First-principles data

PBE predicts that TiN/10 ML AlN/GaN under −1.3% strain with In in channel plane 2 (remark: planes in order from the GaN) has a 2DEG sheet density of 23.2 10¹²/cm², a min. buckling of a nitride atomic layer of 0.59 angstrom, a depth of the electron gas of 3.78 angstrom and an intersubband spacing of 0.950 eV. DFT-r2SCAN gives a (210)-oriented TiIrGe surface (No. 62) a work function Φ of 4.57 eV. DFT-HSE06 gives AgTaF₆ (No. 132) a calculated smallest direct gap of 5.56 eV. r2SCAN+rVV10 gives SrPb(OH)₄ (No. 3) a volume per atom of 12.0 Å³ per atom. DFT-r2SCAN gives Li₄Cu₄P₃ (No. 164) a ΔEf of -0.46 eV atom⁻¹. DFT-r2SCAN predicts that the (001) surface of LaMgSi (P4/nmm) has a surface energy σ of 0.86 J m-2. r2SCAN+rVV10 gives Ca₃Pb₂Bi₂O₁₂ (No. 163) a magnetic moment per atom of 0.00 Bohr magnetons per atom. DFT-r2SCAN gives a (100)-oriented diamond cubic Si surface (No. 227) an ionization potential (IP) of 5.12 eV. As measured, it has an ionisation energy of 5.11 eV (single crystal, (100) face, photoelectric yield threshold). DFT-r2SCAN predicts that ThRhSi₃ (No. 107) has a volume per atom of 17.6 Å³ per atom. r2SCAN+rVV10 predicts that Rb₂CdBr₆ (No. 14) has a magnetic moment per atom of 0.00 Bohr magnetons per atom. r2SCAN+rVV10 predicts that HfTe₃ (No. 11) has a volume per atom of 29.1 Å³ per atom. DD-r2SCANH with spin-orbit coupling gives K₂WO₄ (No. 12) an excess of the smallest direct bandgap over the fundamental bandgap at the DD-r2SCANH level of 0.21 eV. r2SCAN+rVV10 gives LiGeBr₃ (No. 148) a mass density of 4.00 g/cm3, an E_compound − E_competing phases of 34 meV atom⁻¹ and a cohesive energy (E_coh) of 3.02 eV atom⁻¹. r2SCAN+U predicts that NaTaMoO6 (Ima2) has a magnetic moment per atom of 0.00 Bohr magnetons per atom. DFT-PBE gives SrAg₂Ge₂ (No. 139) a mass density of 6.74 g/cm3, an E_compound − E_competing phases of -49 meV atom⁻¹, a cohesive energy (E_coh) of 3.17 eV atom⁻¹ and a density of states at the Fermi level of 0.31 per eV per atom. r2SCAN+D4 predicts that WOS₂ (No. 90) has a calculated energy band gap of 0.32 eV.